crystal & symmetry & functional & remark & result \\
\hline
Ba6CoNi2Ge3 & Cm & DFT (LDA) & doubtful: it includes the strain energy of another functional's geometry & formation energy from the elements -0.36 eV per atom \\
Zr2TiCo6Sn3 & Immm & DFT (r2SCAN) & - & electronic density of states near the Fermi level (within about 0.4 eV) 0.270 states/eV per atom; spin polarization near E$_{F}$ 51.31 %; highest phonon frequency at q = 0 for the cell used in the calculation 249.1 cm⁻¹; highest spin magnetic moment among all atomic sites 1.253 Bohr magnetons; formation energy referenced to the Fm$\bar{3}$m phases of ZrCo$_{2}$Sn and TiCo$_{2}$Sn 8.029 meV per atom \\